SevenNet-0+D3(BJ) (machine-learned potential) run on Ca2LaNbO6 in C2/m finished: volume = 14.3 Å³/atom